Calculated properties

DFT (PBEsol) run on MnFe2 (C2/m), +1.5% biaxial strain in the (001) plane, other dimensions held finished: magnetic moment = 0.00 μB per atom
DFT (PBEsol) run on monoclinic FeNiBAs (#6), under 6 GPa finished: magnetic moment = 0.15 μB per atom
AM05 run on cubic Mn4Zn3Pd (#229) finished: magnetic moment = 0.00 μB per atom
r2SCAN meta-GGA run on hexagonal SbVTe4 (#187) finished: magnetic moment = 0.19 μB per atom
r2SCAN meta-GGA run on tetragonal CaRuO2Se (#123), under 10 GPa (remark: doubtful) finished: magnetic moment = 0.18 μB per atom
DFT (PBE) run on orthorhombic Co4Ni3Cu (#47), under 6 GPa finished: magnetic moment = 1.09 μB per atom
r2SCAN meta-GGA run on rhombohedral Co3Au3Sn2 (#160) finished: magnetic moment = 0.60 μB per atom
DFT-LDA run on rhombohedral Fe2Co4InAl (#166), (0001) biaxial strain, ε∥ = +3.6%, ε⊥ = 0 finished: magnetic moment = 1.30 μB per atom